Simulation summary

compound & symmetry & method & result \\
\hline
Co2ZnGe2 & Pmmn & DFT-HSE06 & calculated band-gap energy 0.00 eV \\
monoclinic PtAu₂Sn₄ intermetallic & C2/m, no. 12 & DFT-r2SCAN & imaginary part of the interband dielectric function at 3 eV 13; imaginary part of the interband dielectric function at 5 eV 5.5 \\
tetragonal chromium antimonate & I4₁md, no. 109 & r2SCAN+U & in-plane (ab) electron effective mass 0.42 m0; electron m* (∥ c) 0.35 m0 \\
monoclinic NaFe₂Mo₂O₈(OH)·H₂O & Cm, no. 8 & DFT-HSE06 & calculated band-gap energy 2.71 eV \\